DFT results

A defect pair of a Ga dopant on a Zr site and a Hf dopant on a Zr site in baddeleyite (ZrO₂) (charge 0, spin 1/2, about C1 symmetry, nucleus: O with 3 Zr at 2.05 to 2.21 Å, 2.72 Å from the atom with the most spin) was studied in DD-PBE0 on HSE06 geometries (remark: a lower, rearranged state exists), where its isotropic ¹⁷O hyperfine coupling a equals -10.0 MHz, its axial ¹⁷O hyperfine coupling b (A∥ = a + 2b) equals -9.21 MHz and its net spin on the atom (in its Voronoi cell) equals 0.052 electrons.
C on O's site next to Mg on Hf's site in monoclinic HfO2 in P21/c (charge 0, spin 1, on the O site with 3 Hf at a mean 2.08 Å, about C1 symmetry, nucleus: O with 4 Hf at 2.10 to 2.28 Å, 2.59 Å from the atom with the most spin) was studied in r²SCAN on HSE06 geometries (remark: the ground state is unsure; in a test radical the isotropic part was over 25% off the all-electron value), where its isotropic ¹⁷O hyperfine coupling a equals -14.8 MHz and its axial ¹⁷O hyperfine coupling b (A∥ = a + 2b) equals -3.27 MHz.
Within HSE06 hybrid DFT, a defect pair of a C dopant on an O site and a Ga dopant on an Al site in alpha-Al₂O₃ (charge +1, spin 1/2, about C1 symmetry, nucleus: O with 3 Al at 1.81 to 1.98 Å and 1 Ga at 2.08 Å, 2.56 Å from the atom with the most spin) (remark: this charge is never the stable one) is found to have an isotropic ¹⁷O hyperfine coupling a of -19.6 MHz, an axial ¹⁷O hyperfine coupling b (A∥ = a + 2b) of -10.4 MHz, a quadrupole coupling eQVzz/h of ¹⁷O of 2.56 MHz, a field-gradient asymmetry η of 0.27, a net spin on the atom (in its Voronoi cell) of 0.059 electrons and a net s spin on the atom (in its PAW sphere) of 0.003 electrons.